ordered Si0.5Ge0.5O2 (P2_1/c), biaxial ε_∥ = +1.5%, (001) plane by PET-OMat-S (machine-learned potential) → strain energy 4.960 meV per atom, mean in-plane stress (negative in compression) 5.761 GPa
Cs2PbCdCl6 (P4/mmm), +1% biaxial strain in the (001) plane by PET-MAD-S 1.6+D3(BJ) (machine-learned potential) → strain energy 1.250 meV per atom, mean in-plane stress (negative in compression) 0.601 GPa
Ba3SrNb2O9 (P6_3/mmc), biaxial ε_∥ = -1.5%, (0001) plane by DFT-r2SCAN → strain energy 4.658 meV per atom, mean in-plane stress (negative in compression) -2.798 GPa
SnSi3C2Ge2 (Pmm2), +2% biaxial strain in the (001) plane by MACE-MPA-0 (machine-learned potential) (remark: doubtful: it relaxed to a cell whose proportions differ from the given one's by over 8%) → strain energy 4.224 meV per atom, mean in-plane stress (negative in compression) 2.013 GPa